Computed values

[SevenNet-0 (machine-learned potential)] IrLa2O7Y [Ama2] (remark: doubtful: the cell and its end members may not have kept one structure): energy of mixing from La3IrO7 and Y3IrO7 in the Cmcm structure = -8.063 meV/atom
[SevenNet-0 (machine-learned potential)] LaY2IrO7 [Cmcm] (remark: doubtful: the cell and its end members may not have kept one structure): energy of mixing from La3IrO7 and Y3IrO7 in the Cmcm structure = -22.89 meV/atom
[SevenNet-0 (machine-learned potential)] Ir2LaO14Y5 [C2/m] (remark: doubtful: the cell and its end members may not have kept one structure): energy of mixing from La3IrO7 and Y3IrO7 in the Cmcm structure = -13.36 meV/atom